First-principles data

Q: What does r2SCAN meta-GGA give for tetragonal K2MgGeTe4 (space group I-42m) (remark: without LO-TO splitting)?
A: The maximum zone-center phonon frequency (no LO-TO splitting) is 266 cm-1.

Q: What does rVV10 give for In3Ga5Se5S3 (space group P3m1) (remark: without LO-TO splitting)?
A: The maximum zone-center phonon frequency (no LO-TO splitting) is 294 cm-1.